Computed values

InCuO (C2/c) by DFT-r2SCAN => formation energy per atom -0.54 eV atom⁻¹
ordered InGa0.5Al0.5O3 (P-6m2) by PW91 (remark: doubtful: it includes the strain energy of another functional's geometry) => formation energy per atom -1.99 eV atom⁻¹
C2Si3 (R3m) by PET-OMat-S (machine-learned potential) => formation energy per atom -0.03 eV atom⁻¹
LiCaCu4 (Cmmm) by AM05 => formation energy per atom -0.02 eV atom⁻¹
MgGeO2 (Pmn21) by DFT-PBEsol => formation energy per atom -1.75 eV atom⁻¹
In5AlP2As4 (Pm) by DFT-r2SCAN (remark: doubtful: it includes the strain energy of another functional's geometry) => formation energy per atom -0.41 eV atom⁻¹
ordered Sc0.25Al0.25Ga0.5N (Pm) by DFT-PBEsol => formation energy per atom -1.06 eV atom⁻¹
ordered Hf0.75Ti0.25O2 (P-4m2) by revPBE (remark: doubtful: it includes the strain energy of another functional's geometry) => formation energy per atom -3.05 eV atom⁻¹
indium monosulfide (C2/m) by PBE+D3(BJ) => formation energy per atom -0.61 eV atom⁻¹; vs measured: InS (Pnnm): formation enthalpy -138.1 kJ/mol (298.15 K)
Ga5AlP6 (R3) by DFT (LDA) (remark: doubtful: it includes the strain energy of another functional's geometry) => formation energy per atom -0.42 eV atom⁻¹
AgCuTa2S6 (Cmmm) by optB88-vdW => formation energy per atom -0.70 eV atom⁻¹
La2ScV (Pmm2) by SCAN (remark: doubtful: it includes the strain energy of another functional's geometry) => formation energy per atom 0.41 eV atom⁻¹
GePb2C2 (R3m) by PET-OMAD-S (machine-learned potential) => formation energy per atom 0.88 eV atom⁻¹
Pb8SSe3Te4 (C2/m) by DFT-PBEsol => formation energy per atom -0.45 eV atom⁻¹
Fe5ZnO8 (F-43m) by DFT-PBEsol => formation energy per atom -1.29 eV atom⁻¹
CoCu (Fd-3m) by DFT (LDA) (remark: doubtful: it includes the strain energy of another functional's geometry) => formation energy per atom 0.15 eV atom⁻¹